With r2SCAN, we obtain for cubic AlMo6Si (space group Pm-3) a number of 4d electrons per molybdenum atom in filled states of 5.3, a band center ε_4d − E_F of occupied Mo states of -2.90 eV, a number of 3p electrons per aluminum atom in filled states of 2.2, a band center ε_3p − E_F of occupied Al states of -3.37 eV, a number of 3p electrons per silicon atom in filled states of 2.8 and a band center ε_3p − E_F of occupied Si states of -4.25 eV.
With r2SCAN+rVV10, we obtain for Ba7AgGa5Se15 (space group P31c) a number of 4p electrons per gallium atom in filled states of 1.8, a number of 4p electrons per selenium atom in filled states of 4.9 and an occupied Se 4p band center relative to the valence band maximum of -1.73 eV.
Calculations on tetragonal Ga2Pt9Sn (space group P4/mmm) with r2SCAN yield a number of 5s electrons per tin atom in filled states of 1.5, a band center ε_5s − E_F of occupied Sn states of -7.88 eV, a number of 5p electrons per tin atom in filled states of 2.5 and a band center ε_5p − E_F of occupied Sn states of -5.28 eV.
Calculations on tetragonal BaGe2Mn2 (space group I4/mmm) with r2SCAN yield a number of 4p electrons per germanium atom in filled states of 3.7 and a band center ε_4p − E_F of occupied Ge states of -2.51 eV.
With r2SCAN+rVV10, we obtain for rhombohedral CaIrSrZn (space group R3m) a number of 5d electrons per iridium atom in filled states of 8.8, a band center ε_5d − E_F of occupied Ir states of -2.08 eV, a number of 3d electrons per zinc atom in filled states of 10 and a band center ε_3d − E_F of occupied Zn states of -7.26 eV.
With r2SCAN+rVV10, we obtain for monoclinic MgI2·2H2O (space group C2/m) a number of 2p electrons per oxygen atom in filled states of 5.1, an occupied O 2p band center relative to the valence band maximum of -5.47 eV, a number of 1s electrons per hydrogen atom in filled states of 0.4, an occupied H 1s band center relative to the valence band maximum of -8.14 eV, a number of 5p electrons per iodine atom in filled states of 5.7 and an occupied I 5p band center relative to the valence band maximum of -1.03 eV.
Calculations on Zr5Ru4Au (space group P4/mmm) with r2SCAN yield a number of 4d electrons per zirconium atom in filled states of 2.9, a band center ε_4d − E_F of occupied Zr states of -2.78 eV, a number of 4d electrons per ruthenium atom in filled states of 7.4, a band center ε_4d − E_F of occupied Ru states of -2.76 eV, a number of 5d electrons per gold atom in filled states of 9.5 and a band center ε_5d − E_F of occupied Au states of -5.26 eV.
With r2SCAN, we obtain for monoclinic Au3La3Zn8 (space group C2/m) a number of 3d electrons per zinc atom in filled states of 10 and a band center ε_3d − E_F of occupied Zn states of -7.48 eV.
Calculations on Cs2VIBr5 (space group I4mm) with r2SCAN+U+rVV10 yield a number of 5p electrons per cesium atom in filled states of 6.0, an occupied Cs 5p band center relative to the valence band maximum of -7.03 eV, a number of 3d electrons per vanadium atom in filled states of 3.4, an occupied V 3d band center relative to the valence band maximum of -2.66 eV, a number of 5p electrons per iodine atom in filled states of 5.4 and an occupied I 5p band center relative to the valence band maximum of -1.17 eV.
With r2SCAN, we obtain for hexagonal Hf3Sb2ZnZr3 (space group P-62m) a number of 5d electrons per hafnium atom in filled states of 3.2, a band center ε_5d − E_F of occupied Hf states of -1.58 eV, a number of 4d electrons per zirconium atom in filled states of 3.2, a band center ε_4d − E_F of occupied Zr states of -1.63 eV, a number of 3d electrons per zinc atom in filled states of 9.9 and a band center ε_3d − E_F of occupied Zn states of -7.25 eV.
With r2SCAN, we obtain for CaLa3Al2 (space group Pmc21) a number of 5d electrons per lanthanum atom in filled states of 2.3, a band center ε_5d − E_F of occupied La states of -1.39 eV, a number of 4f electrons per lanthanum atom in filled states of 0.1, a band center ε_4f − E_F of occupied La states of -0.87 eV, a number of 3p electrons per aluminum atom in filled states of 2.3 and a band center ε_3p − E_F of occupied Al states of -1.25 eV.
With r2SCAN, we obtain for YIrIn5 (space group P4/mmm) a number of 5p electrons per indium atom in filled states of 2.0 and a band center ε_5p − E_F of occupied In states of -3.54 eV.
With r2SCAN+U, we obtain for CuCdCr4O8 (space group I-4m2) a number of 2p electrons per oxygen atom in filled states of 5.1 and an occupied O 2p band center relative to the valence band maximum of -3.66 eV.
Calculations on Ti8VGe2 (space group C2/m) with r2SCAN yield a number of 3d electrons per titanium atom in filled states of 2.9, a band center ε_3d − E_F of occupied Ti states of -1.33 eV, a number of 3d electrons per vanadium atom in filled states of 3.9, a band center ε_3d − E_F of occupied V states of -1.38 eV, a number of 4s electrons per germanium atom in filled states of 1.4 and a band center ε_4s − E_F of occupied Ge states of -9.15 eV.
Calculations on orthorhombic CaPtSn (space group Pnma) with r2SCAN yield a number of 5d electrons per platinum atom in filled states of 9.2, a band center ε_5d − E_F of occupied Pt states of -3.30 eV, a number of 5s electrons per tin atom in filled states of 1.6, a band center ε_5s − E_F of occupied Sn states of -7.68 eV, a number of 5p electrons per tin atom in filled states of 3.2 and a band center ε_5p − E_F of occupied Sn states of -2.95 eV.
With r2SCAN+rVV10, we obtain for RbLiBaCl4 (space group P21/m) a number of 4p electrons per rubidium atom in filled states of 6.0, an occupied Rb 4p band center relative to the valence band maximum of -8.61 eV, a number of 5p electrons per barium atom in filled states of 6.0, an occupied Ba 5p band center relative to the valence band maximum of -10.72 eV, a number of 3p electrons per chlorine atom in filled states of 5.8 and an occupied Cl 3p band center relative to the valence band maximum of -1.18 eV.
Calculations on triclinic C28H30N4NiO8 (space group P-1) with r2SCAN+rVV10 yield a number of 2p electrons per nitrogen atom in filled states of 3.7, an occupied N 2p band center relative to the valence band maximum of -5.63 eV, a number of 1s electrons per hydrogen atom in filled states of 0.6, an occupied H 1s band center relative to the valence band maximum of -6.46 eV, a number of 3d electrons per nickel atom in filled states of 8.3 and an occupied Ni 3d band center relative to the valence band maximum of -1.46 eV.
Calculations on triclinic C5H5NICl (space group P-1) with r2SCAN+rVV10 yield a number of 2p electrons per carbon atom in filled states of 2.5, an occupied C 2p band center relative to the valence band maximum of -5.88 eV, a number of 1s electrons per hydrogen atom in filled states of 0.6, an occupied H 1s band center relative to the valence band maximum of -6.88 eV, a number of 2p electrons per nitrogen atom in filled states of 2.8 and an occupied N 2p band center relative to the valence band maximum of -7.11 eV.
With r2SCAN, we obtain for tetragonal CuIr3Mg4 (space group I4/mmm) a number of 5d electrons per iridium atom in filled states of 8.7, a band center ε_5d − E_F of occupied Ir states of -2.00 eV, a number of 3d electrons per copper atom in filled states of 9.8 and a band center ε_3d − E_F of occupied Cu states of -2.89 eV.
Calculations on orthorhombic B3BiNiO7 (space group Aem2) with r2SCAN+U yield a number of 2p electrons per boron atom in filled states of 1.0, an occupied B 2p band center relative to the valence band maximum of -6.14 eV, a number of 2p electrons per oxygen atom in filled states of 5.0 and an occupied O 2p band center relative to the valence band maximum of -3.83 eV.
With r2SCAN+rVV10, we obtain for monoclinic KPbS2Tl (space group C2/m) a number of 3p electrons per potassium atom in filled states of 6.0, an occupied K 3p band center relative to the valence band maximum of -13.34 eV, a number of 6s electrons per thallium atom in filled states of 1.7, an occupied Tl 6s band center relative to the valence band maximum of -5.00 eV, a number of 6p electrons per thallium atom in filled states of 1.1 and a number of 6s electrons per lead atom in filled states of 1.8.
With r2SCAN+U+rVV10, we obtain for AuCrI4 (space group C2/c) a number of 5d electrons per gold atom in filled states of 9.7, an occupied Au 5d band center relative to the valence band maximum of -2.41 eV, a number of 3d electrons per chromium atom in filled states of 4.7, an occupied Cr 3d band center relative to the valence band maximum of -2.41 eV, a number of 5p electrons per iodine atom in filled states of 5.2 and an occupied I 5p band center relative to the valence band maximum of -2.12 eV.
With r2SCAN, we obtain for orthorhombic Ca3Ga2Zn (space group Cmmm) a number of 3d electrons per zinc atom in filled states of 10, a band center ε_3d − E_F of occupied Zn states of -7.18 eV, a number of 4s electrons per gallium atom in filled states of 1.6, a band center ε_4s − E_F of occupied Ga states of -5.79 eV, a number of 4p electrons per gallium atom in filled states of 2.9 and a band center ε_4p − E_F of occupied Ga states of -1.38 eV.
Calculations on triclinic C24H30B2N2O2 (space group P-1) with r2SCAN+rVV10 yield a number of 2p electrons per carbon atom in filled states of 2.8, an occupied C 2p band center relative to the valence band maximum of -5.13 eV, a number of 1s electrons per hydrogen atom in filled states of 0.7, an occupied H 1s band center relative to the valence band maximum of -5.61 eV, a number of 2p electrons per boron atom in filled states of 1.6 and an occupied B 2p band center relative to the valence band maximum of -4.80 eV.